wurtzite Al0.67Sc0.33N with Be on 8.33% of the cation sites and O on 8.33% of the anion sites, stress-free, one quasi-random Al28Sc16Be4N44O4 cell / HSE06 (remark: the same calculation in r2SCAN+rVV10 missed its lab check) / basal-plane high-frequency permittivity ε_∞,11, 3 ∥ c: 4.60 / electronic contribution-only relative permittivity ε_∞,33, 3 ∥ c: 4.85
silicon-doped tetragonal ZrO2 (P42/nmc) with 3.12% of cation sites taken by Si and 1.56% of O sites empty without charge compensation, fully relaxed, single Zr31SiO63 SQS / PBEsol (remark: not checked against measurements) / mean optical dielectric constant: 5.77
V_O with added N near the a-SiO2/a-InGaZnO4 interface (model 2), 6.6 Å into the a-InGaZnO4 from interface 1 / HSE06 (remark: one site in one model; a metastable level; a nearby site is lower; a lower state of another sort isn't counted; includes a wider rearrangement of the stack; this method missed its lab check) / +1/0 CTL referenced to the VBM of amorphous InGaZnO4: 1.62 eV
alpha-cristobalite SiO2 (101) surface, single silanol coverage 4.9 /nm², reaction O-H* + BBr3 → O-BBr2* + HBr (first ligand exchange), cell cross-section 1.63 nm² parallel to the surface / transition-state theory on RPBE//r²SCAN+rVV10 (remark: r2SCAN+rVV10 missed its lab check on barriers) / log rate (base 10, s⁻¹ per free site) with the gas at 1 Torr as the initial state, at 200 °C: -7.1 / log rate (base 10, s⁻¹ per free site) with the gas at 1 Torr as the initial state, at 300 °C: -5.9 / log rate (base 10, s⁻¹ per free site) with the gas at 1 Torr as the initial state, at 400 °C: -5.0